DFT results

Y2MnGa3 (space group P63/mmc, #194)
functional: optB88-vdW
remark: doubtful: it includes the strain energy of another functional's geometry
formation energy per atom: -0.47 eV atom⁻¹

SrMg2P2(11-20) (space group P-3m1, #164), 10.7 Å film
functional: DFT-PBEsol
E_vac − E_CBM: 2.97 eV

Hg6SeTe5 (space group P2, #3), As_Te center (site 1 of 3), 1 in 10
functional: DFT-r2SCAN
energy of substitution: 1.12 eV

In4Ga4Se7Te (space group Pm, #6)
functional: r²SCAN+rVV10
remark: doubtful: it includes the strain energy of another functional's geometry
formation energy per atom: -0.61 eV atom⁻¹